crystal & system & functional & remark & result \\
\hline
H3PO4-induced splitting of InCl2(H2O)-NH2 (InN model cluster) at its In–N bond under aqueous conditions & 3 additional explicit water molecules, 1 M etchant, pathway in which the metal first binds the incoming group & r2SCAN-D4/SMD//B3LYP-D4 & this method missed its lab check; the metal has fewer neighbors than in many solids, so may react far more easily than its film; the metal may hold too few waters; ωB97M-V's barriers on metals are below measured ones & ΔG‡ at 25 °C (maximum rise in G from the reactants or any prior minimum) 65.9 kJ mol⁻¹; base-10 logarithm of the per-bond Eyring rate in s⁻¹ at 25 °C and an etchant concentration of 1 mol L⁻¹ 1.3 \\
amorphous In-Zn oxide (In:Zn = 1:1) & In atom (neighbours O at 2.04, 2.06 and 2.10 Å; H at 1.75 Å; nearest metal Zn at 2.97 Å; 1.75 Å from the defect) at interstitial H (charge -1; as H on metal; nearest metals In at 1.7 Å, In at 1.9 Å, In at 2.7 Å, In at 2.8 Å and In at 3.4 Å) & LAK on r2SCAN geometries & such values missed their lab check, which had only other elements; a learned potential made the glass; usually not the lowest form at this charge & C_Q(¹¹⁵In) 147 MHz; EFG tensor asymmetry 0.33 \\